Calculated properties

Crystal, Space group, Method, Mean distance from the Zn site to its 4 nearest neighbours [Å]
Zn3BiClI2, Pm, r2SCAN meta-GGA, 2.648